Simulation summary

| compound | space group | system | method | remark | result |
|---|---|---|---|---|---|
| Li3Au | Fm-3m | - | DFT (PBE) | - | density of states within about 0.4 eV of the Fermi energy 0.331 states/eV per atom |
| ordered Na0.25Li0.75CuO | No. 44 | - | MACE-MPA-0 (machine-learned potential) | - | volume 13 Å^3/atom |
| Bi3SbTe6 | - | neutral vacant Te site (Va_Te) (site 5 of 6) in a sheet, cell size N_atoms = 20 | DFT (PBEsol) | doubtful | electron affinity (EA) 4.3 eV |
| cristobalite-like germanium diselenide | No. 122 | (110) face, thickness t = 14.3 Å | DFT (PBE) | doubtful: it includes the strain energy of another functional's geometry | E_surf 0.4 J m⁻² |